According to DFT-LDA, La4SeS3Cl4 (space group Pm) (remark: doubtful: it includes the strain energy of another functional's geometry) has an energy of mixing from LaSeCl and LaSCl in the Pnma structure of 2.997 meV/atom.